* Mo2SSe3 [P-6m2]: r²SCAN+rVV10 shifted to the HSE06 gap refractive index for 589 nm light polarised normal to the c axis 4.92, nc(589 nm) 3.46
* In5Sb [P-62m]: r²SCAN ε2^inter(0.5 eV) 164, ε2^inter(0.75 eV) 108, ε2^inter(1 eV) 74, ε2^inter(1.25 eV) 51, ε2^inter(1.5 eV) 35, ε2^inter(2 eV) 19
* MoNb2O6 [P2/c]: r²SCAN+U ΔE to next VB (same spin) 0.01 eV
* BBi2Ti6 [P-62m]: r²SCAN ωp 1.49 eV, RMS Fermi velocity 2.15 ×10⁵ m/s, λ × ρ0 49.9 ×10⁻¹⁶ Ω m², ħω_p,min 1.09 eV, largest principal plasma frequency 2.07 eV, ρλ product along the best axis 25.2 ×10⁻¹⁶ Ω m²
* FeAl (iron monoaluminide) [Imma]: r²SCAN CIE 1976 lightness 74, CIELAB red-green coordinate a* 0.00, b* (CIELAB color) 1, C* 1
* Pd7AgAu4 [P-1]: r²SCAN volume per atom 15.9 Å^3/atom
* CCoHf [P-62m]: r²SCAN hafnium 5d occupation number per atom 3.1, occupied Hf 5d band centre relative to EF -3.98 eV, cobalt 3d occupation number per atom 7.7, occupied Co 3d band centre relative to EF -2.61 eV, carbon 2p occupation number per atom 3.4, occupied C 2p band centre relative to EF -4.55 eV
* Al2La3Sr [Pmc21]: r²SCAN bulk modulus B 36 GPa